Simulation summary

C54 TiSi2(110) surface (Fddd) (8.2-Å-thick slab) was studied in r²SCAN+D3(BJ), where its DOS within ~0.2 eV of EF equals 0.512 states/eV per atom. The (11-20) surface of NiAg (P-6m2) (8.2 Å film) was studied in PBE, where its ⟨dNN⟩ equals 2.500 angstrom, its film thickness measured between the outermost atomic centers equals 7.217 angstrom and its minimum nearest-neighbour distance equals 2.332 angstrom. Sb-site Sn (SnSb) (site 2 of 3) in a sheet of BiSb3S3Te3 (1 of 6 replaced) was studied in PET-OMat-S+D3(BJ) (machine-learned potential), where its ΔE_sub equals -0.23 eV. The (100) surface of ZrGe2SiO8 (Cmmm) (9.3 Å film) was studied in r2SCAN, where its ⟨dNN⟩ equals 1.830 angstrom, its film thickness measured between the outermost atomic centers equals 8.600 angstrom and its minimum nearest-neighbour distance equals 1.688 angstrom. Ga2AlBAs4 (Pm) was studied in LDA, where its CBM effective mass equals 0.21 m0. GeSn2Si3N8 (Pm) was studied in r2SCAN, where its incompressibility equals 185 GPa. Within r2SCAN, zinc blende SiC(110) surface (d_slab = 6.2 Å, hydrogen termination) is found to have an EA of 2.48 eV. Within PBE, InGa2Al2As5 (Cm) is found to have a calculated band gap of 0.55 eV. Within PBE, N-site P (PN) in a sheet of Y2BNBr2 (1 of 4 replaced) is found to have a ΔE_sub of 0.88 eV. Within PBE, wurtzite CdTe(11-20) surface (11.6-Å-thick slab) is found to have a ⟨dNN⟩ of 2.823 angstrom, a film thickness measured between the outermost atomic centers of 9.729 angstrom and a minimum nearest-neighbour distance of 2.784 angstrom. Within LAK, L12 Pt3In (Pm-3m) is found to have a DOS within ~0.4 eV of EF of 0.618 states/eV per atom. Within PBE, BaSr3Mg2P3Cl3 (Cm) is found to have a CBM effective mass of 0.32 m0.